We ran rev-vdW-DF2 on the band of the Ge-H stretch of GeH bonded to two Ge (one mode per cell) at the reacting site after the step GeH3* → GeH* + H2(g) (at two bonded surface atoms (Ge-GeH3 and Ge-H)) on Si(110) surface with all other sites capped by H (1.3 nm² cell) (remark: not checked against measurements; the product may have lower forms) and found that its infrared intensity (per cell, field normal to the surface) is 1.4 km/mol. When the band of the Si-H stretch of SiH bonded to two Cl and O (one mode per cell) at the reacting site after the step O-H* + SiHCl3 → O-SiHCl2* + HCl on amorphous SiO$_2$ surface with 4.1 OH groups per nm² (1.5 nm² cell) is calculated with DFT-PBEsol (remark: not checked against measurements; one small patch, and a learned potential made the glass; the product may have lower forms), the infrared intensity (per cell, field normal to the surface) is 7.0 km/mol. When the band of the N-H stretch of hydrogen-bonded NH bonded to two Si (9 modes per cell) on β-Si$_3$N$_4$(0001) with 6.0 OH/nm² and 6.0 NH/nm² (1.5 nm² cell) is calculated with DFT-PBEsol (remark: not checked against measurements; rough, from few k-points), the infrared intensity (per cell, summed over both in-plane directions) is 6500 km/mol.